We ran AM05 on ordered In0.2Ga0.4Al0.4N in Cm, #8 (remark: doubtful: it includes the strain energy of another functional's geometry) and found that its formation energy referenced to the Imm2 phases of Ga3Al2N5 and In3Al2N5 is 15.70 meV per atom.